MgCoNi (Imma)
functional: revTPSS
remark: the magnetic order is undecided
site magnetic moment (max.): 1.55 μ_B
spontaneous magnetization: 0.56 T
magnitude of the spin polarisation P at the Fermi energy: 47 %
magnetic energy difference ΔE = E_other − E_FM (lowest-energy other order): 1 meV per magnetic atom

TaCo3Ga2 (P-3m1)
functional: DFT (r2SCAN)
site magnetic moment (max.): 0.91 μ_B
spontaneous magnetization: 0.32 T
magnitude of the spin polarisation P at the Fermi energy: 47 %
magnetic energy difference ΔE = E_other − E_FM (lowest-energy other order): 49 meV per magnetic atom